Computed values

With PBE-D3, we obtain for GaY[Ir(CN)6]2 a bulk modulus B of 25.4 GPa, a BE of H2O of 50.0 kJ/mol and a density ρ of 2.49 g/cm3.
With PBE-D4, we obtain for TON-type SiO2 with 8 CF2 bridges a bulk modulus B of 43.8 GPa, an εs of 3.96 and a BE of H2O of 29.8 kJ/mol.
Calculations on SiGeO4-LAU (12 CF2 bridges) with PBE-D3 yield a bulk modulus B of 27.9 GPa, an εs of 4.61 and a density ρ of 2.70 g/cm3.
Calculations on strained YY[Co(CN)6]2 (ε = −1%) with PBE-D3 yield a bulk modulus B of 29.1 GPa, a BE of H2 of 12.3 kJ/mol and a largest cavity diameter (LCD) of 4.12 Å.
With the DFT code (rVV10), we obtain for CHA-type SiO2 with 0 S bridges a bulk modulus B of 55.1 GPa, an εs of 2.91 and a BE of H2O of 29.7 kJ/mol.
Calculations on strained InY[Ir(CN)6]2 (ε = +0.1%) with PBE-D4 yield a bulk modulus B of 32.7 GPa, a BE of H2O of 36.2 kJ/mol and a density ρ of 2.35 g/cm3.
Calculations on zinc zeolitic imidazolate framework with bromine in the 2-position and hydrogen in the 4,5-positions with the DFT code (rVV10) yield a bulk modulus B of 8.91 GPa, an εs of 2.18 and a largest cavity diameter (LCD) of 10.6 Å.
With PBE-D4, we obtain for the ZIF built from Zn nodes and linkers having F in positions 2, 4 and 5 a bulk modulus B of 5.95 GPa, an εs of 1.97 and a density ρ of 1.27 g/cm3.
With r2SCAN-D4, we obtain for strained GaSc[Ir(CN)6]2 (ε = −1%) a bulk modulus B of 37.5 GPa, a BE of H2O of 35.2 kJ/mol and a largest cavity diameter (LCD) of 3.77 Å.
With PBE-D3, we obtain for the compound GaY[Rh(CN)6]2 a bulk modulus B of 24.4 GPa, a BE of H2O of 51.2 kJ/mol and a largest cavity diameter (LCD) of 3.51 Å.
With PBE-D3, we obtain for GaIn[Rh(CN)6]2 a bulk modulus B of 36.9 GPa, a BE of H2O of 31.3 kJ/mol and a largest cavity diameter (LCD) of 3.85 Å.
With r2SCAN-D4, we obtain for GaIn[Ir(CN)6]2 at −0.8% strain a bulk modulus B of 38.2 GPa, a BE of H2O of 36.3 kJ/mol and a largest cavity diameter (LCD) of 3.77 Å.
With PBE-D3, we obtain for zinc zeolitic imidazolate framework with chlorine in the 2-position and nitrogen in the 4,5-positions a bulk modulus B of 10.2 GPa, an εs of 2.07 and a largest cavity diameter (LCD) of 10.8 Å.
Calculations on Be ZIF with F at position 2 and H at 4 and 5 with PBE-D3 yield a bulk modulus B of 9.53 GPa, an εs of 2.05 and a largest cavity diameter (LCD) of 10.1 Å.
With the DFT code (rVV10), we obtain for SiGeO4 in the Theta-1 (TON) structure with 6 NH groups at bridging sites a bulk modulus B of 30.8 GPa, an εs of 4.65 and a density ρ of 2.55 g/cm3.